DFT results

Within DFT-HSE06, BaNiGa2 in R-3m, rhombohedral is found to have a calculated bandgap energy of 0.0 eV.

TaHfMoRh in P4mm, tetragonal was studied in DFT-HSE06, where its calculated bandgap energy equals 0.0 eV.

Within r2SCAN+D4, tellurium disulfide (TeS2) in C2, monoclinic (+2.4% biaxial strain in the (100) plane) is found to have a calculated bandgap energy of 1.2 eV.

Within HISS, Zn2TeCl2 in C2/m, monoclinic is found to have a calculated bandgap energy of 0.0 eV.

Within DFT-PBEsol, Mg3Mn3Se4Te2 in P3m1, trigonal (+3% biaxial strain in the (0001) plane, other dimensions held) (remark: not the ground state) is found to have a calculated bandgap energy of 0.2 eV.

Within r2SCANh, monoclinic CaGe2O5 is found to have a calculated bandgap energy of 4.4 eV.

HfZr2NbN4 in Pmm2, orthorhombic was studied in DFT-HSE06, where its calculated bandgap energy equals 0.0 eV.

tantalum diboride (TaB2) in I41/amd, tetragonal was studied in DFT (LDA), where its calculated bandgap energy equals 0.0 eV. As measured, TaB2 (P6/mmm) has a band gap of 0 eV (metallic, no gap).

Within DFT-HSE06, SnMgSe2 in P63mc is found to have a calculated bandgap energy of 1.4 eV.

Pb3SrO4 in Cmmm was studied in mBJ, where its calculated bandgap energy equals 0.8 eV.

Within SG4, inverse perovskite Ti3InN (+4.5% uniaxial strain along [001]) is found to have a calculated bandgap energy of 0.0 eV.

LaAlSe2 in Pmn21, orthorhombic was studied in DFT-HSE06, where its calculated bandgap energy equals 1.6 eV.

Within M06-SX, NaGaAs in C2/m, monoclinic is found to have a calculated bandgap energy of 0.8 eV.

ZrPdGa in P-6m2, hexagonal was studied in SG4, where its calculated bandgap energy equals 0.0 eV.

PtGeSe in Pca21, orthorhombic was studied in DFT-r2SCAN, where its calculated bandgap energy equals 0.6 eV.

IBrCl2 in P-1 (at 2 GPa) was studied in DD-r2SCANH, where its calculated bandgap energy equals 3.0 eV.